DFT results

1. Hf₄ZrS₆Se₄ (space group P3m1), at a pressure of 0.5 GPa: rev-vdW-DF2 average electron effective mass 0.53 m0
2. NbSnS₂Se₂ (space group P3̄m1), -0.5% (0001) biaxial strain: r2SCAN+D3(BJ) volume per atom 22.2 Å3/atom
3. Pt2PdTeSe5 (space group Cm): r2SCAN (remark: doubtful: it relaxed to a cell whose proportions differ from the given one's by over 8%) volume per atom 22.1 Å3/atom
4. Al₂Y₃ (space group P4/mmm), at a pressure of 6 GPa: LDA N(E) within ~0.2 eV of E_F 0.669 states/eV per atom